Simulation summary

crystal; case; theory; remark; core-level Ru 3d5/2 binding energy (from the Fermi level, calibrated to one measured line) [eV]; core-level Ru 3d5/2 binding-energy shift (relative to the substrate's own line) [eV]
Ru(0001) surface with a 1/4 ML p(2×2) oxygen adlayer in hcp hollow sites; "surface Ru atom (bonded to O and 9 Ru, and to Zn of the adsorbate; 1.1 Å below the adsorbate-free surface's top heavy atom; one of 3 alike) beside the adsorbed product of the step ZnEt2 → ZnEt* + Et*, surface coverage 0.99 nm⁻²"; PBEsol ΔSCF on r2SCAN+rVV10 geometries; "its lab check passed, but had no case like this; the product may have lower forms"; 280.01; 0.01